First-principles data

crystal & symmetry & case & theory & remark & result \\
\hline
Cr1 Mn3 Ta2 & #166 & molybdenum atom occupying a tantalum lattice site, 1-in-8 replacement & PBEsol & - & mean density of states in a window of roughly ±0.4 eV centred on E$_{F}$ 1.301 states/eV per atom; spin polarisation near the Fermi level 5.60 %; total spin magnetic moment of the cell 8.907 μB; maximum spin magnetic moment on a single atom 0.759 μB \\
Cu1 I3 & #2 & neutral vacancy on the iodine sublattice (site 1 of 3), 32 atoms per supercell & PBEsol & - & mean density of states in a window of roughly ±0.4 eV centred on E$_{F}$ 0.561 states/eV per atom \\
Al3 Mg2 Rh1 & #166 & ruthenium atom occupying a rhodium lattice site, 1-in-4 replacement & optB86b-vdW & - & mean density of states in a window of roughly ±0.4 eV centred on E$_{F}$ 0.362 states/eV per atom \\
Ca1 Ni4 Sn2 & #140 & platinum atom occupying a nickel lattice site, 1-in-16 replacement & r2SCAN+rVV10 & - & mean density of states in a window of roughly ±0.4 eV centred on E$_{F}$ 0.630 states/eV per atom \\
O8 W3 & #13 & - & PBEsol & - & mean density of states in a window of roughly ±0.4 eV centred on E$_{F}$ 0.427 states/eV per atom \\
Ti8N3O & C2/m & - & LDA & - & mean density of states in a window of roughly ±0.4 eV centred on E$_{F}$ 0.776 states/eV per atom \\
Hf3ZnGa3 & C2/m & Ge substituting for Ga (next to 1 Ga, 5 Hf and 3 Zn), 1 in 18 & r2SCAN+SOC & - & mean density of states in a window of roughly ±0.4 eV centred on E$_{F}$ 0.450 states/eV per atom \\
ZrSe$_{3}$ (zirconium triselenide) & - & antimony atom occupying a selenium lattice site (3-fold site) in a sheet, doped with 8.33% antimony & r2SCAN & doubtful: the cells may differ in a second way, such as a distortion that only some of them made, so their differences needn't come from the stated change & mean density of states in a window of roughly ±0.4 eV centred on E$_{F}$ 0.219 states/eV per atom \\
Pt5 S5 Se3 Te2 & #156 & - & LDA & - & mean density of states in a window of roughly ±0.4 eV centred on E$_{F}$ 0.291 states/eV per atom \\
Au4 Ba2 Sb1 Sn3 & #21 & - & PBEsol & - & mean density of states in a window of roughly ±0.4 eV centred on E$_{F}$ 0.451 states/eV per atom \\
Pd14CuBi & Amm2 & neutral Pd vacancy (site 4 of 7), 32-atom cell & HSE06 & - & mean density of states in a window of roughly ±0.4 eV centred on E$_{F}$ 0.882 states/eV per atom \\
Hf3 N6 Ta1 Zr2 & #156 & neutral vacancy on the hafnium sublattice (site 3 of 3), 48 atoms per supercell & HSE06 & - & mean density of states in a window of roughly ±0.4 eV centred on E$_{F}$ 0.185 states/eV per atom \\
Ga9 Ir2 & #7 & - & r2SCAN+SOC & - & mean density of states in a window of roughly ±0.4 eV centred on E$_{F}$ 0.207 states/eV per atom \\
Mo8 Ta3 W1 & #1 & neutral vacancy on the tantalum sublattice (site 2 of 3), 24 atoms per supercell & r2SCAN & - & mean density of states in a window of roughly ±0.4 eV centred on E$_{F}$ 0.633 states/eV per atom \\
As1 Cu3 S4 & #121 & antimony atom occupying a sulfur lattice site, 1-in-16 replacement & r2SCAN+SOC & - & mean density of states in a window of roughly ±0.4 eV centred on E$_{F}$ 0.259 states/eV per atom \\
IrRh2Al3 & P4/mmm & neutral Ir vacancy, 24-atom cell & MS-B86bl & - & mean density of states in a window of roughly ±0.4 eV centred on E$_{F}$ 0.287 states/eV per atom \\
Ag3 In1 La2 Zn4 & #115 & neutral vacancy on the silver sublattice (4-fold site), 30 atoms per supercell & PBEsol & - & mean density of states in a window of roughly ±0.4 eV centred on E$_{F}$ 0.697 states/eV per atom \\
TiF (titanium(I) fluoride) & - & two-dimensional structure & MVS & - & mean density of states in a window of roughly ±0.4 eV centred on E$_{F}$ 0.408 states/eV per atom \\
Ba2 Fe3 La1 O9 & #164 & - & EV93 & - & mean density of states in a window of roughly ±0.4 eV centred on E$_{F}$ 0.317 states/eV per atom; spin polarisation near the Fermi level -33.40 %; maximum spin magnetic moment on a single atom 3.221 μB \\
In1 Nb6 Ru1 & #200 & neutral niobium-on-ruthenium antisite, 32 atoms per supercell & LAK & - & mean density of states in a window of roughly ±0.4 eV centred on E$_{F}$ 0.662 states/eV per atom \\
Ag1 C1 Cr1 Y2 & #123 & neutral vacancy on the silver sublattice, 30 atoms per supercell & SCAN+rVV10 & - & mean density of states in a window of roughly ±0.4 eV centred on E$_{F}$ 0.485 states/eV per atom; spin polarisation near the Fermi level -14.67 %; total spin magnetic moment of the cell 16.38 μB; maximum spin magnetic moment on a single atom 3.021 μB \\
In2 La2 Ni1 Pt3 & #156 & neutral indium-on-nickel antisite, 32 atoms per supercell & r2SCAN & - & mean density of states in a window of roughly ±0.4 eV centred on E$_{F}$ 0.516 states/eV per atom \\
Ir3 Si1 & #140 & zinc atom occupying a silicon lattice site, 1-in-8 replacement & PBEsol & - & mean density of states in a window of roughly ±0.4 eV centred on E$_{F}$ 0.676 states/eV per atom \\
Sr3Ca4 & I4/mmm & neutral Ca vacancy (next to 8 Ca and 6 Sr), 35-atom cell & r2SCAN+rVV10 & - & mean density of states in a window of roughly ±0.4 eV centred on E$_{F}$ 1.311 states/eV per atom \\